Simulation summary

According to r2SCAN-D4//ωB97X-D3(BJ), the gas-phase dissociative electron attachment e⁻ + AlF3(NCMe) → AlF2(NCMe)⁻ (as loosely held pieces) + F (NCMe: acetonitrile) (remark: not checked against measurements) has a 0 K thermochemical threshold energy of 5.53 eV.
At the r2SCAN on HSE06 geometries level, a boron-vacancy complex (V_Si–B_Si) in silicon (charge 0, spin 1/2, about Cs symmetry, nucleus: Si with 4 Si at 2.36 Å, 5.9 Å from the atom with the most spin, mean of 2 alike) shows an integrated spin magnetization in the atom's Voronoi volume of 0.017 electrons.
According to HSE06, N on O's site in amorphous In-Ga oxide (In:Ga = 1:2) (mean over sites, Fermi level at the conduction band minimum, against ½N2 and ½O2) (remark: a learned potential made the glass; not checked against measurements, and a related check on crystals missed; a single hole may be bound too weakly) has a defect formation energy, q = 0 of 4.72 eV.
At the ωB97M(2)//PBE0-D3(BJ) level, the gas-phase reaction InCl2(OMe) → InCl2 + OMe (remark: not checked against measurements) shows a reaction enthalpy for bond cleavage at 298 K of 286.7 kJ/mol.